DFT results

Compound	System	Method	Remark	Result
amorphous InGaZnO4 cooled from the melt at 270 K/ps	O atom (bonded to 2 Ga and 1 Zn; 3.66 Å from the defect) at interstitial H (charge +1; as a hydroxyl; nearest metals Zn at 2.5 Å, Zn at 2.5 Å, In at 2.7 Å, Ga at 3.0 Å and Ga at 3.0 Å)	LAK on r2SCAN geometries	such values missed their lab check; a learned potential made the glass	C_Q(¹⁷O) 4.80 MHz
In-Ga-Zn oxide (amorphous, 1:2:1 metal atomic ratio)	O atom (bonded to 3 Ga at 1.87 to 2.00 Å), melt-quench model no. 3, without defects	r2SCAN	such values missed their lab check; a learned potential made the glass	C_Q(¹⁷O) 5.80 MHz; quadrupolar asymmetry parameter ηQ 0.15